Calculated properties

ScRuSi in P-62m, (10-10) surface, 17.8 Å film by r²SCAN+SOC => WF 3.98 eV
orthorhombic perovskite YbVO3, (001) surface, film thickness 10.3 Å by DFT (PBEsol) (remark: doubtful) => average DOS within approximately ±0.2 eV of the Fermi level 0.925 states/eV per atom
δ-Al3Ni2 in P-3m1, #164, Si atom occupying a Ni lattice site, sublattice concentration 1/18 by DFT (LDA) => average DOS within approximately ±0.4 eV of the Fermi level 0.242 states/eV per atom
Mn5Si3-type Y5Si3 by optB88-vdW => average DOS within approximately ±0.4 eV of the Fermi level 0.668 states/eV per atom
Cr2CuAgSbS6 in C2 by DFT (PBEsol) => cell volume per atom 21.3 Å^3/atom
Zr4AlN2 in Cmcm, #63 by r²SCAN+D3(BJ)-ATM => average DOS within approximately ±0.4 eV of the Fermi level 0.386 states/eV per atom
Mn5Ga6 in Immm, #71, (010) surface, film thickness 9.2 Å by r²SCAN+rVV10 => calculated bandgap 0.00 eV
Hf2ZrSe6 in C2/m, #12 by DFT (LDA) => calculated bandgap 0.23 eV
KTmS2 in R-3m, #166, (11-20) surface, film thickness 6.0 Å by PET-OMat-S (machine-learned potential) => specific surface energy 0.73 J m-2
In2CuMnS4 in I-42m by PBEsol+DMFT => maximum PM-phase persistent d-shell moment 4.118 Bohr magnetons, largest unscreened (instantaneous) d-shell local moment 4.177 Bohr magnetons
WMo3Se2Te6 in Cm, #8 by PBEsol+DMFT => maximum PM-phase persistent d-shell moment 0.089 Bohr magnetons, largest unscreened (instantaneous) d-shell local moment 1.787 Bohr magnetons
La2Pd4AuAl3 in P-4m2, #115 by DFT (PBEsol) => average DOS within approximately ±0.4 eV of the Fermi level 0.604 states/eV per atom
Sc3As2S in Immm, #71, (010) surface, film thickness 8.0 Å by DFT (LDA) => average DOS within approximately ±0.2 eV of the Fermi level 0.302 states/eV per atom
CuGa2Te4 in I-42m, #121, (101) surface, film thickness 15.5 Å by HISS (remark: doubtful: it includes the strain energy of another functional's geometry) => specific surface energy 0.45 J m-2
BeAg2SnTeS3 in P1, #1 by BEEF-vdW => hole conductivity effective mass (directional harmonic mean) 0.280 mₑ, ΔE_mix vs. I-4 BeAg2SnS4 and I-4 BeAg2SnTe4 18.05 meV atom⁻¹
Pt4Ag5 in I4/mmm, #139, neutral Ag-on-Pt antisite defect, 27-atom supercell, Ag-rich conditions by optB88-vdW (remark: doubtful: it includes the strain energy of another functional's geometry) => defect formation enthalpy ΔHf -0.07 eV
In3Ga2Al3P8 in Pm, neutral P vacancy (site 4 of 8), 32-atom cell by DFT (r2SCAN) (remark: doubtful: the moment doesn't fit the electron count, so bands are partly filled on this k-mesh) => total spin moment per cell 0.556 Bohr magnetons, largest atomic spin magnetic moment 0.057 Bohr magnetons
AsP3 in R3m, #160, neutral As vacancy, supercell of 64 atoms by optB88-vdW => average DOS within approximately ±0.4 eV of the Fermi level 0.197 states/eV per atom
SrCa2Zn3 in P4/mmm, #123, (110) surface, film thickness 10.4 Å by BLYP => WF 1.43 eV
La2InSi2 in P4/mbm, #127, Ga atom occupying a Si lattice site, sublattice concentration 1/12 by N12 => average DOS within approximately ±0.4 eV of the Fermi level 0.524 states/eV per atom
Bi6Se4S2Te3 in P-1 by DFT (r2SCAN) (remark: doubtful: it includes the strain energy of another functional's geometry) => heat of formation -0.33 eV atom⁻¹
MnPdS2 in R-3m, #166, (11-20) surface, film thickness 9.3 Å by hybrid DFT (HSE06) => calculated bandgap 0.00 eV
InAl3As3Sb in Pm, #6, Sn atom occupying an Al lattice site (next to 4 As), sublattice concentration 1/12 by optPBE-vdW (remark: doubtful: it includes the strain energy of another functional's geometry) => substitution energy E_sub 1.57 eV
Hf7ZrN8 in P-1, neutral Hf vacancy (site 1 of 4), 32-atom cell, from the pure elements by DFT (PBEsol) => defect formation enthalpy ΔHf 2.30 eV